Computed values

Compound; Case; Method; Total spin population on the Fe atoms [electrons]; Total spin population on the Ga atoms [electrons]; Total spin population on the N atoms [electrons]; Total spin population on the S atoms [electrons]
GaN (gallium nitride); pair made of a S dopant on a N site and a Fe dopant on a Ga site, charge q = 0, electron spin 2, symmetry ≈ Cs; HSE06; 3.58; 0.07; 0.29; 0.05